Crystal & Space group & Method & Result \\
\hline
CsScV₂S₇ & C2 & r2SCAN+rVV10 & electron effective mass along b 1.8 m0; effective electron mass at 2° to the a direction 2.4 m0; conduction-band effective mass at 2° from the normal to the (001) plane 14 m0 \\
Sr3Rh7Zn2 & R-3m & r2SCAN & resistivity–mean free path product along the worst axis 46.5 ×10⁻¹⁶ Ω m² \\
Mo₂FeB₂ (molybdenum iron boride) & P4/mbm & r2SCAN & bulk modulus 288 GPa \\
Tl₃UNp₃S₈ & R-3m & r2SCAN+rVV10 & magnetic moment per atom 0.93 μB per atom \\
NbMnCo & Imma & r2SCAN & modulus of the manganese nuclear quadrupole coupling e²Qq/h 14.0 MHz; Mn NQR frequency ν_NQR (highest line) 3.96 MHz; zz component of the Co electric-field-gradient tensor in its principal axis system 1.03 ×10²¹ V/m²; Co-site field-gradient asymmetry parameter 0.34; modulus of the cobalt nuclear quadrupole coupling e²Qq/h 10.5 MHz; Co NQR frequency ν_NQR (highest line) 2.22 MHz \\
Zn2In2Sn & P2/m & r2SCAN & ħω_p (intraband, unscreened) 8.85 eV; smallest principal value of unscreened ħω_p 8.43 eV; lowest plasmon frequency 11.75 eV; plasmonic FOM (−Re ε/Im ε) at 633 nm 1.9; solar absorptance α_s (opaque) 14 %; light transmittance τ_v of a 10 nm layer 13 % \\
(NH4)2VO(P2O7) & P4bm & HSE06 & largest unsigned sphere-projected magnetic moment among vanadium sites 0.71 μ_B; largest unsigned sphere-projected magnetic moment among oxygen sites 0.11 μ_B \\
C28H46Pb & P-1 & r2SCAN+rVV10 & ⟨q_Bader⟩(Pb) 0.93 e; ⟨q_Bader⟩(C) -0.04 e; ⟨q_Bader⟩(H) 0.00 e \\